TmPaTc$_2$ [Fm$\bar{3}$m, no. 225], (110) surface / RPBE / RPBE adsorption energy of H: -0.81 eV / RPBE adsorption energy of S: -2.92 eV / ΔE_H* − ΔE_S* (RPBE): 2.12 eV
Hg$_2$SnSe$_4$ [I$\bar{4}$, no. 82] / G0W0 with spin-orbit coupling / calculated bandgap: 0.97 eV